Calculated properties

Calculations on Be4H7F (Pmn21) with r²SCAN yield a valence-band separation E_v1 − E_v2 of 0.00 eV.
With r²SCAN, we obtain for Ca2SeS (R-3m) a valence-band separation E_v1 − E_v2 of 0.00 eV.
With r2SCAN+rVV10, we obtain for C17H12N2O4 (P-1) a valence-band separation E_v1 − E_v2 of 0.20 eV.
With r2SCAN+rVV10, we obtain for C14H18Ag2Br4N2 (P21/c) a valence-band separation E_v1 − E_v2 of 0.00 eV.
With r2SCAN+rVV10, we obtain for C10H15NO (P21) a valence-band separation E_v1 − E_v2 of 0.00 eV.
With r2SCAN+rVV10, we obtain for CsZn5Cl11 (C2/m) a valence-band separation E_v1 − E_v2 of 0.02 eV.
Calculations on TlCaSeBr (R3m) with r2SCAN+rVV10 yield a valence-band separation E_v1 − E_v2 of 0.49 eV.
With r2SCAN+rVV10, we obtain for calomel (HgCl) a valence-band separation E_v1 − E_v2 of 0.73 eV.
With r2SCAN+rVV10, we obtain for C16H8F4N2S2 (P21/c) a valence-band separation E_v1 − E_v2 of 0.00 eV.
With r2SCAN+rVV10, we obtain for SnICl (Pnma) a valence-band separation E_v1 − E_v2 of 0.00 eV.
Calculations on Cs2GeSe2S (C2/m) with r2SCAN+rVV10 yield a valence-band separation E_v1 − E_v2 of 0.00 eV.
With r²SCAN, we obtain for BaAgF5 (P-1) a valence-band separation E_v1 − E_v2 of 0.14 eV.
With r2SCAN+rVV10, we obtain for GeAs4Se7 (P-3m1) a valence-band separation E_v1 − E_v2 of 0.13 eV.
Calculations on CsLaTa2O7 (P4/mmm) with r²SCAN yield a valence-band separation E_v1 − E_v2 of 0.00 eV.
With r2SCAN+rVV10, we obtain for Cs4LaPm3Se8 (R-3m) a valence-band separation E_v1 − E_v2 of 0.00 eV.
With r2SCAN+rVV10, we obtain for SrZnSnSe4 (Ama2) a valence-band separation E_v1 − E_v2 of 0.00 eV.
Calculations on ordered Li2Hf0.5Ti0.5O3 (C2) with r²SCAN yield a valence-band separation E_v1 − E_v2 of 0.00 eV.
Calculations on C11H4O3S2 (P21) with r2SCAN+rVV10 yield a valence-band separation E_v1 − E_v2 of 0.00 eV.
With r2SCAN+rVV10, we obtain for PbInCl3 (R-3) a valence-band separation E_v1 − E_v2 of 0.85 eV.
With r2SCAN+rVV10, we obtain for LaAgTe2 (P21/c) a valence-band separation E_v1 − E_v2 of 0.02 eV.
Calculations on KAgZn2Cl6 (C2/c) with r2SCAN+rVV10 yield a valence-band separation E_v1 − E_v2 of 0.00 eV.
Calculations on M'-HoTaO4 with r²SCAN yield a valence-band separation E_v1 − E_v2 of 0.10 eV.
With r2SCAN+rVV10, we obtain for HgSiAsH (P3m1) a valence-band separation E_v1 − E_v2 of 1.23 eV.
Calculations on C14H18N4O2 (P-1) with r2SCAN+rVV10 yield a valence-band separation E_v1 − E_v2 of 0.02 eV.